Calculated properties

r²SCAN predicts that Ba1 Ge1 O2 S1 (space group Cmcm) has an EFG tensor eigenvalue V$_{zz}$ for S of 13.4 ×10²¹ V/m², a sulfur electric field gradient (EFG) asymmetry parameter of 0.10, an absolute value of the nuclear quadrupole coupling constant of sulfur of 22.4 MHz and a frequency of the uppermost S NQR line of 11.2 MHz. r2SCAN+rVV10 gives BaRhBiSb (barium rhodium bismuth antimonide) (space group Cmcm) an EFG tensor eigenvalue V$_{zz}$ for Ba of -1.64 ×10²¹ V/m², a barium electric field gradient (EFG) asymmetry parameter of 0.10, an absolute value of the nuclear quadrupole coupling constant of barium of 9.34 MHz, a frequency of the uppermost Ba NQR line of 4.68 MHz, an EFG tensor eigenvalue V$_{zz}$ for Rh of -2.36 ×10²¹ V/m² and a rhodium electric field gradient (EFG) asymmetry parameter of 0.77. r²SCAN predicts that Ti4IrSb2 (space group I4/mcm) has an EFG tensor eigenvalue V$_{zz}$ for Ti of 2.69 ×10²¹ V/m², a titanium electric field gradient (EFG) asymmetry parameter of 0.50, an absolute value of the nuclear quadrupole coupling constant of titanium of 16.1 MHz, a frequency of the uppermost Ti NQR line of 3.36 MHz, an EFG tensor eigenvalue V$_{zz}$ for Sb of 10.6 ×10²¹ V/m² and an antimony electric field gradient (EFG) asymmetry parameter of 0.35. r²SCAN gives the Sc-Ag-Ga-Al compound Sc$_4$AgGaAl$_2$ (space group R-3m) an EFG tensor eigenvalue V$_{zz}$ for Al of 0.22 ×10²¹ V/m², an aluminum electric field gradient (EFG) asymmetry parameter of 0.00, an absolute value of the nuclear quadrupole coupling constant of aluminum of 0.796 MHz and a frequency of the uppermost Al NQR line of 0.239 MHz. r²SCAN predicts that SrAu$_2$Si$_2$ (strontium gold silicide) (space group P4/nmm) has an EFG tensor eigenvalue V$_{zz}$ for Sr of 1.82 ×10²¹ V/m², a strontium electric field gradient (EFG) asymmetry parameter of 0.00, an absolute value of the nuclear quadrupole coupling constant of strontium of 13.4 MHz and a frequency of the uppermost Sr NQR line of 2.24 MHz. r²SCAN gives CuHgCr$_4$S$_8$ (copper mercury chromium sulfide) (space group F-43m) an EFG tensor eigenvalue V$_{zz}$ for Cu of 0.00 ×10²¹ V/m², an EFG tensor eigenvalue V$_{zz}$ for Hg of 0.00 ×10²¹ V/m², an EFG tensor eigenvalue V$_{zz}$ for Cr of -0.91 ×10²¹ V/m², a chromium electric field gradient (EFG) asymmetry parameter of 0.00, an absolute value of the nuclear quadrupole coupling constant of chromium of 3.30 MHz and a frequency of the uppermost Cr NQR line of 1.65 MHz. r²SCAN predicts that the Pd-In-Sn compound Pd$_{12}$InSn$_3$ (space group P4/mmm) has an EFG tensor eigenvalue V$_{zz}$ for In of 0.79 ×10²¹ V/m², an indium electric field gradient (EFG) asymmetry parameter of 0.00, an absolute value of the nuclear quadrupole coupling constant of indium of 14.8 MHz and a frequency of the uppermost In NQR line of 2.47 MHz. r2SCAN+U+rVV10 predicts that Ge1 I6 Mn1 Rb2 (space group P1) has an EFG tensor eigenvalue V$_{zz}$ for Mn of -1.44 ×10²¹ V/m², a manganese electric field gradient (EFG) asymmetry parameter of 0.29, an absolute value of the nuclear quadrupole coupling constant of manganese of 11.5 MHz, a frequency of the uppermost Mn NQR line of 3.39 MHz, an EFG tensor eigenvalue V$_{zz}$ for Ge of 9.04 ×10²¹ V/m² and a germanium electric field gradient (EFG) asymmetry parameter of 0.42. r2SCAN+U gives B1 Fe1 O4 Pb1 (space group Pnma) an EFG tensor eigenvalue V$_{zz}$ for Pb of 20.6 ×10²¹ V/m², a lead electric field gradient (EFG) asymmetry parameter of 0.92, an EFG tensor eigenvalue V$_{zz}$ for Fe of -8.36 ×10²¹ V/m², an iron electric field gradient (EFG) asymmetry parameter of 0.60, an EFG tensor eigenvalue V$_{zz}$ for B of 2.56 ×10²¹ V/m² and a boron electric field gradient (EFG) asymmetry parameter of 0.06. r2SCAN+rVV10 predicts that Ag1 As1 Ba1 Te3 (space group P2$_1$/m) has an EFG tensor eigenvalue V$_{zz}$ for Ag of 2.31 ×10²¹ V/m², a silver electric field gradient (EFG) asymmetry parameter of 0.41, an EFG tensor eigenvalue V$_{zz}$ for Ba of 5.08 ×10²¹ V/m², a barium electric field gradient (EFG) asymmetry parameter of 0.24, an absolute value of the nuclear quadrupole coupling constant of barium of 29.0 MHz and a frequency of the uppermost Ba NQR line of 14.6 MHz. r²SCAN predicts that the Sr-La-Pd compound Sr$_3$LaPd$_8$ (space group R3m) has an EFG tensor eigenvalue V$_{zz}$ for La of 0.32 ×10²¹ V/m², a lanthanum electric field gradient (EFG) asymmetry parameter of 0.00, an absolute value of the nuclear quadrupole coupling constant of lanthanum of 1.60 MHz and a frequency of the uppermost La NQR line of 0.343 MHz. r²SCAN predicts that the Ta-Mn-Pd compound TaMn$_2$Pd$_9$ (space group P4/mmm) has an EFG tensor eigenvalue V$_{zz}$ for Ta of -2.51 ×10²¹ V/m², a tantalum electric field gradient (EFG) asymmetry parameter of 0.00, an absolute value of the nuclear quadrupole coupling constant of tantalum of 193 MHz, a frequency of the uppermost Ta NQR line of 41.3 MHz, an EFG tensor eigenvalue V$_{zz}$ for Mn of 0.56 ×10²¹ V/m² and a manganese electric field gradient (EFG) asymmetry parameter of 0.00. r2SCAN+rVV10 gives titanium(IV) telluride (space group R-3m) an EFG tensor eigenvalue V$_{zz}$ for Ti of -3.00 ×10²¹ V/m², a titanium electric field gradient (EFG) asymmetry parameter of 0.00, an absolute value of the nuclear quadrupole coupling constant of titanium of 17.9 MHz, a frequency of the uppermost Ti NQR line of 3.84 MHz, an EFG tensor eigenvalue V$_{zz}$ for Te of -12.3 ×10²¹ V/m² and a tellurium electric field gradient (EFG) asymmetry parameter of 0.01. r²SCAN predicts that InTa3O9 (space group Pnma) has an EFG tensor eigenvalue V$_{zz}$ for In of 6.86 ×10²¹ V/m², an indium electric field gradient (EFG) asymmetry parameter of 0.44, an absolute value of the nuclear quadrupole coupling constant of indium of 128 MHz and a frequency of the uppermost In NQR line of 21.0 MHz. r²SCAN predicts that Ti3PdN (space group Imma) has an EFG tensor eigenvalue V$_{zz}$ for N of -0.18 ×10²¹ V/m², a nitrogen electric field gradient (EFG) asymmetry parameter of 0.62, an absolute value of the nuclear quadrupole coupling constant of nitrogen of 0.088 MHz and a frequency of the uppermost N NQR line of 0.080 MHz. r2SCAN+U predicts that FeV3O8 (space group P-1) has an EFG tensor eigenvalue V$_{zz}$ for Fe of -2.60 ×10²¹ V/m² and an iron electric field gradient (EFG) asymmetry parameter of 0.75.